Ta self-diffusion along the Σ9 (114)[1-10] symmetric tilt grain boundary in bcc Ta / r2SCAN (remark: this method missed its lab check; may depend on the cell's width) / vacancy formation energy E_v^f (Ta) 1.48 eV / energy required to form a Ta self-interstitial 0.97 eV